{"compound": "Li2BaGeTe4", "space_group": "I-42m", "system": "(100) surface", "method": "r²SCAN", "surface energy [J/m²]": 0.33}
{"compound": "Mo4Nb(100)", "space_group": "C2/m", "method": "r²SCAN", "surface energy [J/m²]": 3.08}
{"compound": "BBaCuLaO5(113)", "space_group": "P4bm", "method": "r²SCAN", "remark": "may be polar", "surface energy [J/m²]": 1.06}
{"compound": "K2Ga3", "space_group": "I4/mmm", "system": "(001) surface", "method": "r²SCAN", "remark": "may be polar", "surface energy [J/m²]": 0.42}
{"compound": "Co3Pt8", "space_group": "C2/m", "system": "(31-2) surface", "method": "r²SCAN", "surface energy [J/m²]": 1.74}
{"compound": "AgCdInS3(010)", "space_group": "Cm", "method": "r2SCAN+rVV10", "surface energy [J/m²]": 0.53}
{"compound": "ordered Mg0.25Cd0.25Zn0.5O(102)", "space_group": "I-42m", "method": "r²SCAN", "surface energy [J/m²]": 1.14}
{"compound": "ThNiAl", "space_group": "P-62m", "system": "(11-21) surface, no spin", "method": "r²SCAN", "surface energy [J/m²]": 1.44}
{"compound": "ordered Cd0.5Zn1.5AuGaS4(03-2)", "space_group": "P1", "method": "r²SCAN", "surface energy [J/m²]": 0.30}
{"compound": "A15 AuZr3(111)", "method": "r²SCAN", "surface energy [J/m²]": 1.86}
{"compound": "holmium chromite(121)", "space_group": "Pnma", "method": "r²SCAN", "surface energy [J/m²]": 1.75}
{"compound": "Cd4Na3(107)", "space_group": "Immm", "method": "r2SCAN+rVV10", "remark": "perhaps lowered by a distortion", "surface energy [J/m²]": 0.40}